Computed values

Within r²SCAN + T-matrix and Boltzmann transport, a La-for-Si substitution in 4H-CSi (polytype 4H, cubic (k) Si site, charge state -1, N_def = 1E20 cm^-3, direction-averaged, carrier scattering of phonons omitted) (remark: this method missed its lab check on dopants that give free carriers; the defect's scattering is probably a little low) is found to have a lattice thermal conductivity at 300 K (with only the defect's force-constant change) of 173 W/(m K).